{"formula": "SnGeTe₃", "sg": "P3̄1m", "case": "(101̄3) face", "xc": "r2SCAN+rVV10", "surface energy [J/m2]": 0.29}